Simulation summary

| Formula | Symmetry | Theory | Result |
|---|---|---|---|
| Hf2TaNbC4 | P2/m | r2SCAN meta-GGA | unscreened free-carrier plasma energy ħω_p 6.00 eV; minimum unscreened plasma energy over polarizations 5.91 eV; lowest-energy plasmon 22.35 eV; percentage of solar radiation absorbed by an opaque slab 46 %; visible light transmittance of a 10 nm film 55 %; bandwidth of hyperbolic dispersion 0.00 eV |
| HfCrAl5 | P4/mmm | r2SCAN meta-GGA | unscreened free-carrier plasma energy ħω_p 5.25 eV; minimum unscreened plasma energy over polarizations 5.01 eV; lowest-energy plasmon 16.78 eV; percentage of solar radiation absorbed by an opaque slab 44 %; visible light transmittance of a 10 nm film 26 %; bandwidth of hyperbolic dispersion 0.00 eV |
| Fe2MnAl | P4mm | r2SCAN meta-GGA | unscreened free-carrier plasma energy ħω_p 4.92 eV; lowest-energy plasmon 16.68 eV; percentage of solar radiation absorbed by an opaque slab 40 %; visible light transmittance of a 10 nm film 23 %; bandwidth of hyperbolic dispersion 0.00 eV; mean interband ε″ (800–2500 nm) 35 |
| Ca5IrAu2 | Pbam | r2SCAN meta-GGA | unscreened free-carrier plasma energy ħω_p 2.52 eV; minimum unscreened plasma energy over polarizations 2.35 eV; lowest-energy plasmon 10.60 eV; LSPR quality factor −ε′/ε″ (λ = 633 nm) 0.39; percentage of solar radiation absorbed by an opaque slab 42 %; visible light transmittance of a 10 nm film 38 % |
| Sc2Ir2Ga3Al | Cm | r2SCAN meta-GGA | unscreened free-carrier plasma energy ħω_p 4.52 eV; minimum unscreened plasma energy over polarizations 4.17 eV; lowest-energy plasmon 17.45 eV; LSPR quality factor −ε′/ε″ (λ = 633 nm) 0.17; percentage of solar radiation absorbed by an opaque slab 42 %; visible light transmittance of a 10 nm film 30 % |
| HfCu7Al5 | Imm2 | r2SCAN meta-GGA | unscreened free-carrier plasma energy ħω_p 4.76 eV; minimum unscreened plasma energy over polarizations 4.13 eV; lowest-energy plasmon 16.59 eV; LSPR quality factor −ε′/ε″ (λ = 633 nm) 0.20; percentage of solar radiation absorbed by an opaque slab 36 %; visible light transmittance of a 10 nm film 22 % |
| Sc4BiPSe2 | P2/m | r2SCAN meta-GGA | unscreened free-carrier plasma energy ħω_p 3.70 eV; minimum unscreened plasma energy over polarizations 2.79 eV; lowest-energy plasmon 17.37 eV; percentage of solar radiation absorbed by an opaque slab 59 %; visible light transmittance of a 10 nm film 43 %; bandwidth of hyperbolic dispersion 0.25 eV |
| CaYMg2 | P4/mmm | r2SCAN meta-GGA | unscreened free-carrier plasma energy ħω_p 4.16 eV; minimum unscreened plasma energy over polarizations 3.71 eV; lowest-energy plasmon 10.67 eV; LSPR quality factor −ε′/ε″ (λ = 633 nm) 0.32; percentage of solar radiation absorbed by an opaque slab 40 %; visible light transmittance of a 10 nm film 37 % |